Calculated properties

Crystal	Space group	Theory	Remark	Alloy formation enthalpy from the R3m parent compounds InSe and GaSe [meV per atom]
monoclinic ordered In0.25Ga0.75Se	Pm, no. 6	HSE06+D3(BJ)	doubtful: it includes the strain energy of another functional's geometry	15.66